DFT results

| crystal | space group | functional | strong-absorption edge at α = 10 × 10⁴ cm⁻¹ [eV] | R at 589 nm [%] | refractive index at a wavelength of 589 nm | extinction coefficient k at 589 nm | refractive index at a wavelength of 193 nm | extinction coefficient k at 193 nm |
|---|---|---|---|---|---|---|---|---|
| Ag3ZrF7 | R3m | r2SCANh | 4.034 | 7.101 | 1.726 | 0.000 | 1.889 | 0.288 |